DFT results

[RPBE//rev-vdW-DF2] IrCl3 adsorbed on Ir(111) precovered with 9.7 O per nm², 1.03 nm² cell (remark: the same calculation in rev-vdW-DF2 missed its lab check on clean surfaces; the layer rearranges into a higher form than its reference, and a lower one may exist; it may split as it lands; the search may have missed a lower arrangement of the layer): change in adsorption energy from the clean surface (positive if weaker) = 2.20 eV
[optB88-vdW//rev-vdW-DF2] atomic Zn adsorbed on Mo(110) precovered with 14.3 Zn per nm², 1.75 nm² cell (remark: the same calculation in rev-vdW-DF2 missed its lab check on clean surfaces; the clean surface's cell may differ in width): change in adsorption energy from the clean surface (positive if weaker) = 0.77 eV
[optB88-vdW//rev-vdW-DF2] CH3CH2O adsorbed on Ru(0001) precovered with 1.3 cod per nm², 1.59 nm² cell, cod: 1,5-cyclooctadiene (remark: the same calculation in rev-vdW-DF2 missed its lab check on clean surfaces; the clean surface's cell may differ in width): change in adsorption energy from the clean surface (positive if weaker) = 0.14 eV
[rev-vdW-DF2] Rh(CH2CHCH2)(CO)2 on CO-precovered Rh(211) (7.5 CO/nm²), supercell area of 1.07 nm² (remark: this method missed its lab check on clean surfaces; the layer rearranges into a higher form than its reference, and a lower one may exist; it binds differently on the clean surface): change in adsorption energy from the clean surface (positive if weaker) = 1.62 eV